Computed values

fluorite cadmium difluoride, neutral missing cadmium atom, 24-atom cell, F-rich growth conditions
functional: SevenNet-0 (machine-learned potential)
formation energy: 0.56 eV

Sn3SiGe4 (P3m1, #156), neutral missing germanium atom (next to 3 Ge and 1 Si), 32-atom supercell, elemental reference states
functional: GGA-PBE
formation energy: 1.97 eV

KSb2 (Fd-3m, #227), neutral missing potassium atom, 24-atom cell, K-rich growth conditions
functional: MACE-MPA-0 (machine-learned potential)
remark: doubtful: the cell's symmetry or starting geometry may have kept it from a lower structure
formation energy: 0.90 eV

CsRb3H4 (Pm-3m, #221), neutral cesium self-interstitial, 32-atom supercell, elemental reference states
functional: GGA-PBEsol
formation energy: 1.99 eV

InAlPAs (R3m, #160), neutral indium on the phosphorus site, 28-atom supercell, elemental reference states
functional: PW91
remark: doubtful: it includes the strain energy of another functional's geometry
formation energy: 3.60 eV

Be5Sc (P6/mmm, #191), neutral nitrogen interstitial defect, 36-atom cell, Sc-rich growth conditions
functional: SevenNet-0 (machine-learned potential)
formation energy: -0.81 eV

In3GaSe4 (P3m1, #156), neutral missing gallium atom, 32-atom supercell, elemental reference states
functional: PET-MAD-S 1.6+D3(BJ) (machine-learned potential)
formation energy: 2.33 eV

WMoSe2Te2 (P-6m2, #187), neutral missing tungsten atom, 24-atom supercell, elemental reference states
functional: PET-OMat-S (machine-learned potential)
remark: doubtful: it includes the strain energy of another functional's geometry
formation energy: 1.74 eV